DFT results

AgPt [P4/mmm, tetragonal] by PET-OMAD-S (machine-learned potential) → bulk modulus B 181 GPa